Compound & Symmetry & Method & Result \\
\hline
AlBiBa₂O₆ & #225 & r²SCAN & Ba 5p PDOS per atom integrated over occupied states 5.9; barycentre of the filled part of the Ba 5p band referenced to the valence band edge Ev -10.12 eV; Bi 6s PDOS per atom integrated over occupied states 0.9; barycentre of the filled part of the Bi 6s band referenced to the valence band edge Ev -9.17 eV; Bi 6p PDOS per atom integrated over occupied states 1.2; barycentre of the filled part of the Bi 6p band referenced to the valence band edge Ev -4.40 eV \\
Mo₂Ra₃O₆N₂ & #166 & r²SCAN & Mo 4d PDOS per atom integrated over occupied states 3.7; barycentre of the filled part of the Mo 4d band referenced to the valence band edge Ev -3.62 eV; O 2p PDOS per atom integrated over occupied states 5.0; barycentre of the filled part of the O 2p band referenced to the valence band edge Ev -2.64 eV; N 2p PDOS per atom integrated over occupied states 4.0; barycentre of the filled part of the N 2p band referenced to the valence band edge Ev -0.96 eV \\